Computed values

beryllium-doped wurtzite ZnO (25% of cation sites), (0001) film at +3% biaxial strain, one quasi-random Zn36Be12O48 cell by r2SCAN (remark: not checked against measurements) -> thickness-extensional coupling factor squared, k_t² 13.5 %